Computed values

HSE06 on r²SCAN geometries run on a-InGaZnO (In:Ga:Zn = 2:1:1), O atom (bonded to 3 In and 1 Zn; 3.10 Å from the defect) at an O vacancy with one H 2.2 Å away (charge -1; as H on metal; the missing O was bonded to 1 In and 2 Ga; the metals nearest to the vacant site are Ga at 1.0 Å, Ga at 1.8 Å, In at 2.7 Å, In at 3.0 Å and Zn at 3.4 Å) (remark: such values missed their lab check; a learned potential made the glass; metals trap two of the electrons, and in HSE06 such forms are almost never as stable as charge +1) finished: quadrupole coupling C_Q of ¹⁷O = 1.38 MHz
r²SCAN+rVV10 run on T-phase (P42/nmc) ZrO2 (101) film with 6 layers of metal ions and vacuum on both sides, indexed on a 3.6 × 3.6 × 5.2 Å cell, bare, doped with 1 N for O and 1 F for O per 45 Å² cell, dopants in the outermost cation layer (remark: this method missed its lab check) finished: segregation energy from the film's middle (negative if favorable) = -0.891 eV per N
HSE06 on r²SCAN+rVV10 geometries run on ZrO2:Lu (Pca2₁, 6.25% cation-site substitution, 1.56% of O sites vacant for charge balance), (111) film at 0% biaxial strain, one quasi-random Zr30Lu2O63 cell, uniform polarization reversal through the tetragonal structure (remark: not checked against measurements) finished: switching barrier = 31.3 meV per formula unit
r²SCAN-D4//ωB97X-D3(BJ) run on homogeneous gas reaction in which GeH(CH2CH3)3 and Zn(C2H5)2 swap ligands to yield Ge(CH2CH3)4 and ZnH(C2H5) (remark: not checked against measurements) finished: activation enthalpy at 298 K (from separated reactants, singlet path) = 119.8 kJ/mol
r²SCAN+rVV10 run on short-circuited Mo(110)/Hf0.5Zr0.5O2(001)/Mo(110) capacitor with a polar Pca2_1 film, 8 cation planes thick, ordered alloy, bcc Mo strained to fit the film, abrupt single-domain model, polarization counted from cubic fluorite, with V in place of all the outermost cations and 1/2 O added for each outermost cation at its top interface, polarized toward the top interface, at the interface that the polarization points away from (remark: not checked against measurements) finished: distance from the film's outermost cations to the electrode's first plane = 2.81 Å, buckling of the electrode's first plane = 0.27 Å, Bader charge of the nearer half of the electrode = 3.17 e/nm², mean Bader charge of the film's outermost O = -1.24 e, greatest height of the film's O beyond its outermost cations = 1.49 Å
r2SCAN meta-GGA run on a-InGaZnO (In:Ga:Zn = 1:2:1), Ga atom (bonded to 4 O; 3.85 Å from the defect) at an O vacancy with one H 3.9 Å away (charge -1; as H on metal; the missing O was bonded to 2 Ga and 1 Zn; the metals nearest to the vacant site are Ga at 1.3 Å, Ga at 2.1 Å, In at 2.1 Å, Ga at 3.3 Å and Ga at 3.4 Å) (remark: such values missed their lab check; a learned potential made the glass; metals trap two of the electrons, and in HSE06 such forms are almost never as stable as charge +1) finished: quadrupole coupling C_Q of ⁷¹Ga = 11.3 MHz, field-gradient asymmetry η = 0.65
ωB97X-D3(BJ) run on gas-phase insertion reaction of SiHCl with MoCl5 giving Mo(SiHCl2)Cl4 (remark: an atom bridges the metal and another atom in the product) finished: Mo-Cl distance (broken bond, in the product) = 4.00 Å, Mo-Cl Mayer bond order (broken bond, in the product) = 0.03, Mo-Si distance (new bond in the product) = 2.49 Å, Mo-Si Mayer bond order (new bond in the product) = 0.87, Si-Cl distance (new bond in the product) = 2.03 Å, Si-Cl Mayer bond order (new bond in the product) = 1.24
LC-ωPBE-D3(BJ)/SMD//B3LYP-D4 run on the aqueous cleavage of the Si-O bond of Si(OSiH3)2(CH3)-OSiH3 (a cluster model of a low-k organosilicate) by HF2⁻ with NH4⁺, 3 further explicit waters, etchant at 1 mol/L, its parts already together, an alternative to the lowest path found, associative path (remark: this method missed its lab check) finished: Gibbs energy barrier at 25 °C (largest rise from the reactants or any minimum reached first) = 68.3 kJ/mol
r²SCAN on HSE06 geometries run on α-Al2O3 in R-3c, Co on Al's site, charge -1, spin 3/2, about C3 symmetry, nucleus: Al with 6 O at 1.89 to 1.93 Å, 2.7 Å from the atom with the most spin finished: quadrupole coupling eQVzz/h of ²⁷Al = 1.16 MHz, net spin on the atom (in its Voronoi cell) = -0.001 electrons
r2SCAN meta-GGA run on diffusion of Ag along the (10-12)[1-210] symmetric tilt GB in hcp Ru (remark: this method missed its lab check) finished: segregation energy from its most stable site in bulk Ru (negative if bound) = -0.63 eV
PBE0-D3(BJ)//ωB97X-D3(BJ) run on GaClF2···SiF(CH3)3 product complex formed by gas-phase ligand exchange between GaF3 and SiCl(CH3)3, singlet (remark: not checked against measurements) finished: enthalpy at 298 K relative to the separated reactants = -146.9 kJ/mol
DFT (PBEsol) run on amorphous InGaZnO4 with 6.9 OH per nm², band of the O-H stretch of weakly hydrogen-bonded OH bonded to Ga (one mode per cell) at the reacting site before the step O-H* + WF6 → O-WF5* + HF, 1.2 nm² cell (remark: such values missed their lab check in r2SCAN+rVV10; one small patch, and a learned potential made the glass) finished: harmonic wavenumber = 3478 cm-1
r²SCAN on r²SCAN+rVV10 geometries run on (101)-oriented α-cristobalite SiO2 with surface concentrations of 2.4 × 10¹⁴ OSi(CH3)3/cm² and 2.4 × 10¹⁴ OH/cm², C atom (in a molecule with no bond to the surface; bonded to 3 H and N; one of 4 alike) of intact adsorbed Mo(NtBu)2(NMe2)2, coverage 0.61 per nm² (remark: one of several forms of this termination) finished: Bader charge of C (ground state) = 0.38 e, Bader charge of C (with the core hole, counting its charge) = -0.77 e, adsorbate's gain of Bader electrons with the core hole (which overstates the charge transfer) = 0.06, range of the initial-state C 1s shifts over the like atoms (highest less lowest) = 0.36 eV
transition-state theory on r²SCAN+rVV10 run on a single Pd adatom at a close-packed step of Mo(110) (remark: this method missed its lab check on barriers; the slab's magnetism may be an artefact; the prefactor is assumed, and may be tenfold off) finished: rate per path of descending the step by exchange (25 °C) = 5.7e-07 s⁻¹, rate per path of descending the step by exchange (100 °C) = 0.0028 s⁻¹, rate per path of descending the step by exchange (250 °C) = 46 s⁻¹, rate per path of descending the step by exchange (400 °C) = 10000 s⁻¹
r²SCAN on HSE06 geometries run on ordered Hf0.5Zr0.5O2 in Pc, monoclinic, Al_Hf–N_O pair, polar orthorhombic phase, Hf and Zr in alternate (001) planes, charge +3, spin 1/2, on the O site with 2 Hf and 1 Zr at a mean 2.11 Å, about C1 symmetry, nucleus: Zr with 7 O at 2.09 to 2.28 Å, 3.19 Å from the atom with the most spin finished: quadrupole coupling eQVzz/h of ⁹¹Zr = -30.8 MHz, net spin on the atom (in its Voronoi cell) = 0.006 electrons
r²SCAN on r²SCAN+rVV10 geometries run on OH-terminated anatase TiO2(001) (4.7 terminal OH nm⁻²), C atom (bonded to 2 H, N and C) of intact adsorbed BuNH2, coverage 0.78 per nm² (remark: the real surface's full reconstruction is left out; at best metastable, as a reacted form is lower) finished: Bader charge of C (ground state) = 0.33 e, Bader charge of C (with the core hole, counting its charge) = -0.75 e, adsorbate's gain of Bader electrons with the core hole (which overstates the charge transfer) = 0.13
PBEsol on r²SCAN geometries run on NiSi2 in Fm-3m, cubic, dissolved Cd, rich limits set by the pure elements or spontaneous vacancies, ignoring other compounds (remark: the same calculation in r2SCAN missed its lab check; this route is in doubt) finished: equilibrium activation energy of diffusion by Si vacancies, from its most stable site (Ni-rich) = 1.32 eV, equilibrium activation energy of diffusion by Si vacancies, from its most stable site (Si-rich) = 2.00 eV
LAK on r²SCAN geometries run on amorphous Ga-Zn oxide (Ga:Zn = 1:1), Ga atom (bonded to 4 O; 3.28 Å from the defect) at an O vacancy holding two H (charge +2; as one H on metal and a hydroxyl; the missing O was bonded to 2 Ga and 1 Zn; nearest metals Ga at 1.5 Å, Zn at 2.4 Å, Ga at 2.5 Å, Zn at 3.1 Å and Zn at 3.3 Å) (remark: such values missed their lab check; a learned potential made the glass) finished: quadrupole coupling C_Q of ⁷¹Ga = 18.4 MHz
HSE06+rVV10 on r²SCAN+rVV10 geometries run on one Sr adatom on free-standing monolayer 1T-PtSe2 with one Pt vacancy, where it lands from above, in a periodic sheet of 47 atoms finished: highest filled level relative to the vacuum (on the atom's side) = -4.88 eV, lowest empty level relative to the vacuum (on the atom's side) = -3.69 eV
LAK on r²SCAN geometries run on a-InGaZnO (In:Ga:Zn = 1:3:6), O atom (bonded to 1 In, 1 Ga and 1 Zn; 3.05 Å from the defect) at an O vacancy with one H 2.9 Å away (charge -1; as H on metal; the missing O was bonded to 1 Ga and 3 Zn; the metals nearest to the vacant site are Zn at 1.7 Å, Ga at 1.7 Å, Zn at 1.7 Å, Zn at 2.6 Å and Zn at 2.9 Å) (remark: such values missed their lab check; a learned potential made the glass; metals trap two of the electrons, and in HSE06 such forms are almost never as stable as charge +1) finished: quadrupole coupling C_Q of ¹⁷O = 5.50 MHz
HSE06 at r²SCAN's lattice run on HfO2 in Pca2_1, orthorhombic, C_O–Sc_Hf pair, charge +3, at a 3-fold site of O, C1 symmetry, local vibrational mode: the 3rd highest of 3 (remark: its lab check passed, but had no case like this; may lie within the host's longitudinal optical band) finished: harmonic wavenumber = 843 cm-1
HSE06 on r²SCAN geometries run on a-InGaZnO (In:Ga:Zn = 2:3:1), O atom (bonded to 3 Ga; 3.09 Å from the defect) at an O vacancy with one H 2.1 Å away (charge -1; as H on metal; the missing O was bonded to 1 In and 2 Ga; the metals nearest to the vacant site are Ga at 1.6 Å, Ga at 1.6 Å, In at 2.3 Å, Ga at 3.5 Å and Ga at 3.8 Å) (remark: such values missed their lab check; a learned potential made the glass; metals trap two of the electrons, and in HSE06 such forms are almost never as stable as charge +1) finished: quadrupole coupling C_Q of ¹⁷O = 5.73 MHz
r2SCAN meta-GGA run on hexagonal GaN, Ca_Ga–V_Ga pair, net spin 1 μB at charge +1 and 0 μB at charge 0 (remark: the same atoms are lower as another defect; from an extrapolated curve; such barriers missed their lab check, and real ones can be far lower) finished: classical capture barrier from the configuration-coordinate curves (hole capture at charge 0) = 0.01 eV
r2SCAN meta-GGA run on amorphous indium-zinc oxide (1:5 In:Zn), Zn atom (bonded to 4 O at 1.97 to 2.06 Å), defect-free, quenched sample 6 (remark: such values missed their lab check; a learned potential made the glass) finished: quadrupole coupling C_Q of ⁶⁷Zn = 20.7 MHz, field-gradient asymmetry η = 0.66
r²SCAN+rVV10 run on isolated Ir adatom on Nb(110) finished: distance to the nearest Nb atom (at the easiest hop's saddle) = 2.40 Å, height above the clean surface's outermost atom (at the easiest hop's saddle) = 1.79 Å, Bader charge (at the easiest hop's saddle) = -1.12 e, magnitude of its Hirshfeld spin moment (at the easiest hop's saddle) = 0.00 μB
PBE0-D3(BJ)//ωB97X-D3(BJ) run on gas-phase dissociative electron attachment e⁻ + ScCl2(OSiMe3) → ScCl2⁻ + OSiMe3 (remark: not checked against measurements) finished: thermochemical threshold energy at 0 K = 4.26 eV
r²SCAN-D4/SMD//B3LYP-D4 run on cleavage of the Al–N bond by HCl in water for the Al(NH2)2(NH3)-NHAl(NH2)2(NH3) cluster model of AlN, 3 further explicit waters, etchant at 1 mol/L, its parts already together, direct path with no adduct (remark: this method missed its lab check; the metal has fewer neighbors than in many solids, so may react far more easily than its film; the metal may hold too few waters; ωB97M-V's barriers on metals are below measured ones; forms with a further bridge, which can be much lower, were left out) finished: Gibbs energy barrier at 25 °C (largest rise from the reactants or any minimum reached first) = 103.7 kJ/mol, log10 of the Eyring rate per bond in s⁻¹ (25 °C, 1 mol/L of preassociated etchant) = -5.4
PBE0-D3(BJ)//ωB97X-D3(BJ) run on reactant complex of the gas-phase protolysis NbH3Cp2 + HI → NbH2Cp2I + H2, singlet (remark: not checked against measurements) finished: enthalpy at 298 K relative to the separated reactants = -33.1 kJ/mol
r²SCAN+rVV10 run on Ir(111) with one fcc-bound O atom per four top-layer Ir atoms (2×2 periodicity), Si atom (bonded to 3 H and N) of intact adsorbed SiH3(NEt2), coverage 0.98 per nm² (remark: at best metastable, as a reacted form is lower) finished: shortest bond length Si-H = 1.48 Å, longest bond length Si-H = 1.49 Å, bond length Si-N = 1.75 Å, height above the adsorbate-free surface's top heavy atom = 2.7 Å
HISS run on Si dangling bond (backed by three Si) with added Cl near the interface of SiO2 on Si0.75Ge0.25(001) strained to Si, 0.8 Å into the Si0.75Ge0.25 from interface 2 (remark: one site in one model; shallow levels aren't counted; a lower structure may be missing) finished: stable charge across the gap of Si0.75Ge0.25 = 0.00 e
r2SCAN meta-GGA run on Zn-site-doped ZnO (P63mc, [Bi]/([Bi]+[Zn]) = 6.25%, N_Bi = 2.6×10²¹ cm⁻³), periodic array of neutral dopants, at the undoped r2SCAN lattice, no spin-orbit coupling (remark: not checked against measurements) finished: Fermi level above the conduction band edge (undoped host with as many electrons in rigid bands) = 1.769 eV, density of states at the Fermi level (undoped host with as many electrons in rigid bands) = 3.3e+21 per eV per cm³
r²SCAN+rVV10 run on β-Si3N4(0001) surface with 6.0 NH2 groups and 6.0 NH groups per nm², etch step (*N)2(*NH)SiBr + HF(g) → (*N)2SiBrF···*NH2 (HF adding across the Si-N back bond (to *NH)), 1.50 nm² cell (remark: this method missed its lab check on barriers; a higher saddle may lie on the way) finished: activation barrier (from the adsorbed state) = 1.55 eV